Computed values

Task: estimate the SevenNet-0 (machine-learned potential) result for CuAlSn$_{2}$O$_{6}$ [R3] (at 16 GPa).
Answer: volume 10 Å3/atom

Task: estimate the r²SCAN+D3(BJ) result for AsSe$_{3}$S$_{2}$F [P1].
Answer: volume 25 Å3/atom

Task: estimate the PBEsol result for ordered CdSe$_{0.8}$Te$_{0.2}$ [R3m] (remark: without LO-TO splitting).
Answer: highest-frequency Γ mode without LO–TO splitting 193 cm^-1

Task: estimate the GFN1-xTB (tight binding) result for HfPt7 [Fm-3m].
Answer: wavenumber of the lowest-lying optical phonon at the Brillouin zone centre (negative if imaginary) 58.06 cm^-1